Calculated properties

| formula | case | theory | remark | result |
|---|---|---|---|---|
| a-SiO2 with an OH site density of 4.1 sites/nm² | tetraisopropoxohafnium adsorbed on a full inhibitor layer of bis(dimethylamino)dimethylsilane (bound by SiMe2(NMe2)2 + H* → SiC4H12N* + C2H7N; 2.1 per nm²), less one molecule per cell,, 1.45 nm² surface unit cell | r2SCAN+rVV10 | crowded by its periodic images; one patch of a glass that a learned potential made; the reference layer relaxed to a lower form; the slab has a lower form | shortest distance from the molecule's O to the surface's H 1.67 Å; vertical position of the precursor's Hf atom relative to the topmost non-hydrogen atom of the unperturbed layer, positive above 0.1 Å; Bader charge of the adsorbate 0.04 e |
| a-Si3N4 with an areal density of 4.3 per nm² for NH2 and 4.3 per nm² for NH | tricarbonyl(trimethylenemethane)ruthenium adsorbed on a full inhibitor layer of pivalic acid (bound by tBuCOOH + NH2* → C5H9O2* + NH3; 3.4 per nm²), less one molecule per cell,, 1.16 nm² surface unit cell | r2SCAN+rVV10 | one patch of a glass that a learned potential made; the slab has a lower form | shortest distance from the molecule's O to the surface's H 2.14 Å; vertical position of the precursor's Ru atom relative to the topmost non-hydrogen atom of the unperturbed layer, positive above 0.2 Å; Bader charge of the adsorbate -0.01 e |
| amorphous Al2O3 with 7.2 OH per nm² | Mo(CO)6 adsorbed on a full inhibitor layer of benzenethiol (bound by PhSH + OH* → C6H5S* + H2O; 2.7 per nm²), 1.11 nm² cell | r2SCAN+rVV10 | one patch of a glass that a learned potential made; the slab has a lower form | shortest distance from the molecule's O to the surface's H 2.49 Å; vertical position of the precursor's Mo atom relative to the topmost non-hydrogen atom of the unperturbed layer, positive above -0.5 Å; Bader charge of the adsorbate -0.06 e |
| Cu2O(100) with a bridging OH density of 5.6 nm⁻², as a model of the native oxide on Cu | H2O adsorbed on a full inhibitor layer of bis(dimethylamino)dimethylsilane (bound by SiMe2(NMe2)2 + H* → SiC4H12N* + C2H7N; 1.4 per nm²), 1.43 nm² surface unit cell | r2SCAN+rVV10 | - | shortest distance from the molecule's O to the surface's H 1.93 Å; shortest distance from the molecule's H to the surface's O 2.04 Å; Bader charge of the adsorbate -0.02 e |